| compound | method | remark | reaction threshold energy from thermochemistry at 0 K [eV] |
|---|---|---|---|
| the gas-phase dissociative electron attachment e⁻ + SiHClBr2 → SiClBr2⁻ + H | PBE0-D3(BJ)//ωB97X-D3(BJ) | not checked against measurements | 0.64 |
| gas-phase dissociative electron attachment e⁻ + SiH(NHMe) → Si(NHMe)⁻ + H | r2SCAN-D4//ωB97X-D3(BJ) | not checked against measurements; a ground state's spin is unsure | 2.87 |